Calculated properties

When an O atom (bonded to 2 In and 1 Ga; 3.41 Å from the defect) at an O vacancy (charge +2; the missing O was bonded to 1 In and 2 Ga; nearest metals Ga at 2.1 Å, In at 2.3 Å, Ga at 3.1 Å, Ga at 3.5 Å and In at 3.6 Å) in amorphous indium gallium oxide with an atomic In:Ga ratio of 1:5 is calculated with r2SCAN (remark: not checked against measurements; a learned potential made the glass; without the cell's charged background, about 0.2 eV higher per unit of positive charge; with the core hole its sign may differ), the O 1s XPS binding energy shift (initial-state approximation) referenced to the mean of all O sites in the defect-free film is -0.01 eV and the ΔEB(O 1s, initial state) with respect to the same site in the defect-free cell is 0.40 eV. We ran r2SCAN on an O atom (bonded to 2 In, 1 Ga and 1 Zn; 3.55 Å from the defect) at an O vacancy (charge 0; the missing O was bonded to 3 In and 1 Zn; nearest metals In at 2.0 Å, In at 2.1 Å, Zn at 2.5 Å, In at 2.7 Å and Zn at 2.9 Å) in amorphous In-Ga-Zn oxide (In:Ga:Zn = 3:1:1) (remark: not checked against measurements; a learned potential made the glass; it may ionize in a larger cell; with the core hole its sign may differ) and found that its O 1s XPS binding energy shift (initial-state approximation) referenced to the mean of all O sites in the defect-free film is 0.08 eV and its ΔEB(O 1s, initial state) with respect to the same site in the defect-free cell is -0.13 eV. When an O atom (bonded to 1 In and 2 Ga; 2.82 Å from the defect) at an O vacancy holding one H (charge +1; as H on metal; the missing O was bonded to 2 In and 1 Ga; nearest metals Ga at 1.7 Å, In at 2.1 Å, In at 2.3 Å, Ga at 3.4 Å and Ga at 3.5 Å) in amorphous In-Ga oxide (In:Ga = 1:2) is calculated with r2SCAN (remark: not checked against measurements; a learned potential made the glass; without the cell's charged background, about 0.2 eV higher per unit of positive charge; with the core hole its sign may differ), the O 1s XPS binding energy shift (initial-state approximation) referenced to the mean of all O sites in the defect-free film is 0.19 eV and the ΔEB(O 1s, initial state) with respect to the same site in the defect-free cell is 0.41 eV. We ran r2SCAN on an O atom (bonded to 3 In and 1 Ga; 2.78 Å from the defect) at interstitial H (charge +1; as a hydroxyl; nearest metals Ga at 2.4 Å, In at 2.6 Å, In at 2.7 Å, In at 2.9 Å and In at 3.1 Å) in amorphous indium gallium oxide with an atomic In:Ga ratio of 3:1 (remark: not checked against measurements; a learned potential made the glass; without the cell's charged background, about 0.2 eV higher per unit of positive charge; with the core hole its sign may differ) and found that its O 1s XPS binding energy shift (initial-state approximation) referenced to the mean of all O sites in the defect-free film is 0.16 eV and its ΔEB(O 1s, initial state) with respect to the same site in the defect-free cell is 0.05 eV. We ran r2SCAN on an O atom (bonded to 2 In and 2 Zn; 2.72 Å from the defect) at an O vacancy with one H 4.0 Å away (charge +1; as H on metal; the missing O was bonded to 1 In and 2 Zn; the metals nearest to the vacant site are Zn at 1.8 Å, In at 2.2 Å, Zn at 2.3 Å, In at 2.8 Å and Ga at 3.1 Å) in InGaZnO₄ (amorphous, quench rate = 270 K/ps) (remark: not checked against measurements; a learned potential made the glass; includes a lasting rearrangement of the glass; without the cell's charged background, about 0.2 eV higher per unit of positive charge; with the core hole its sign may differ) and found that its O 1s XPS binding energy shift (initial-state approximation) referenced to the mean of all O sites in the defect-free film is 0.32 eV and its ΔEB(O 1s, initial state) with respect to the same site in the defect-free cell is 0.58 eV. We ran r2SCAN on an O atom (bonded to 1 In and 3 Zn; 3.50 Å from the defect) at interstitial H (charge -1; as a hydroxyl; nearest metals Zn at 2.3 Å, Zn at 2.4 Å, Zn at 2.5 Å, In at 2.9 Å and Zn at 2.9 Å) in amorphous 5:1:6 indium-gallium-zinc oxide (remark: not checked against measurements; a learned potential made the glass; it may ionize in a larger cell; metals trap two of the electrons, and in HSE06 such forms are almost never as stable as charge +1; includes a lasting rearrangement of the glass; without the cell's charged background, about 0.2 eV higher per unit of positive charge; with the core hole its sign may differ) and found that its O 1s XPS binding energy shift (initial-state approximation) referenced to the mean of all O sites in the defect-free film is 0.19 eV and its ΔEB(O 1s, initial state) with respect to the same site in the defect-free cell is -0.23 eV. We ran r2SCAN on an O atom (bonded to 3 Ga; 3.77 Å from the defect) at an O vacancy holding one H (charge +1; as H on metal; the missing O was bonded to 3 Ga; nearest metals Ga at 1.9 Å, Ga at 1.9 Å, Ga at 2.2 Å, Ga at 3.2 Å and Ga at 3.4 Å) in Ga₂O₃ (amorphous) (remark: not checked against measurements; a learned potential made the glass; without the cell's charged background, about 0.2 eV higher per unit of positive charge; with the core hole its sign may differ) and found that its O 1s XPS binding energy shift (initial-state approximation) referenced to the mean of all O sites in the defect-free film is 0.31 eV and its ΔEB(O 1s, initial state) with respect to the same site in the defect-free cell is 0.18 eV. We ran r2SCAN on an O atom (bonded to 3 Ga; 3.38 Å from the defect) at interstitial H (charge +1; as a hydroxyl; nearest metals Zn at 2.3 Å, Ga at 2.4 Å, Zn at 2.8 Å, Ga at 3.0 Å and Ga at 3.1 Å) in amorphous Ga-Zn oxide (Ga:Zn = 2:1) (remark: not checked against measurements; a learned potential made the glass; without the cell's charged background, about 0.2 eV higher per unit of positive charge; with the core hole its sign may differ) and found that its O 1s XPS binding energy shift (initial-state approximation) referenced to the mean of all O sites in the defect-free film is 0.70 eV and its ΔEB(O 1s, initial state) with respect to the same site in the defect-free cell is 0.13 eV. When an O atom (bonded to 4 Ga; to 3 Ga without the defect; 2.91 Å from the defect) at an O vacancy (charge 0; the missing O was bonded to 3 Ga; nearest metals Ga at 1.5 Å, Ga at 1.6 Å, Ga at 2.3 Å, Ga at 3.4 Å and Ga at 3.4 Å) in amorphous gallium zinc oxide with an atomic Ga:Zn ratio of 5:1 is calculated with r2SCAN (remark: not checked against measurements; a learned potential made the glass; with the core hole its sign may differ), the O 1s XPS binding energy shift (initial-state approximation) referenced to the mean of all O sites in the defect-free film is 0.24 eV and the ΔEB(O 1s, initial state) with respect to the same site in the defect-free cell is -0.01 eV. When an O atom (bonded to 1 In and 2 Zn; 3.73 Å from the defect) at an O vacancy holding one H (charge +1; as H on metal; the missing O was bonded to 4 In; nearest metals In at 2.1 Å, In at 2.2 Å, In at 2.4 Å, In at 2.8 Å and Zn at 3.7 Å) in amorphous indium zinc oxide with an atomic In:Zn ratio of 2:1 is calculated with r2SCAN (remark: not checked against measurements; a learned potential made the glass; the structure isn't a minimum in HSE06; without the cell's charged background, about 0.2 eV higher per unit of positive charge; with the core hole its sign may differ), the O 1s XPS binding energy shift (initial-state approximation) referenced to the mean of all O sites in the defect-free film is -0.29 eV and the ΔEB(O 1s, initial state) with respect to the same site in the defect-free cell is 0.00 eV. We ran r2SCAN on an O atom (bonded to 1 In and 3 Zn; 3.47 Å from the defect) at an O vacancy with one H 4.2 Å away (charge -1; as H on metal; the missing O was bonded to 1 In and 3 Zn; the metals nearest to the vacant site are Ga at 1.5 Å, In at 1.8 Å, Zn at 2.5 Å, Zn at 2.6 Å and Zn at 3.3 Å) in amorphous In-Ga-Zn oxide (In:Ga:Zn = 1:1:4) (remark: not checked against measurements; a learned potential made the glass; metals trap two of the electrons, and in HSE06 such forms are almost never as stable as charge +1; without the cell's charged background, about 0.2 eV higher per unit of positive charge; with the core hole its sign may differ) and found that its O 1s XPS binding energy shift (initial-state approximation) referenced to the mean of all O sites in the defect-free film is -0.11 eV and its ΔEB(O 1s, initial state) with respect to the same site in the defect-free cell is 0.10 eV. We ran r2SCAN on an O atom (bonded to 2 Ga and 1 Zn; 3.25 Å from the defect) at an O vacancy holding one H (charge +1; as H on metal; the missing O was bonded to 1 Ga and 3 Zn; nearest metals Zn at 1.9 Å, Zn at 1.9 Å, Ga at 2.0 Å, Zn at 2.4 Å and Zn at 3.7 Å) in amorphous Ga-Zn oxide (Ga:Zn = 1:1) (remark: not checked against measurements; a learned potential made the glass; without the cell's charged background, about 0.2 eV higher per unit of positive charge; with the core hole its sign may differ) and found that its O 1s XPS binding energy shift (initial-state approximation) referenced to the mean of all O sites in the defect-free film is 0.14 eV and its ΔEB(O 1s, initial state) with respect to the same site in the defect-free cell is -0.04 eV.